Calculated properties

1. (0001) surface of α-quartz (SiO2) with 9.7 geminal silanol groups per nm², C atom (in C3H9Si; bonded to 3 H and Si; one of 3 alike) of the adsorbed product of the step O-H* + SiMe3(NMe2) → O-SiMe3* + HNMe2, adsorption density 0.70 nm⁻²: r²SCAN ΔSCF on r²SCAN+rVV10 geometries (remark: its lab check passed, but had no case like this; the product may have lower forms) C 1s BE (vs. E_vac of the adsorbate-free surface, one-point calibration to experiment) 289.63 eV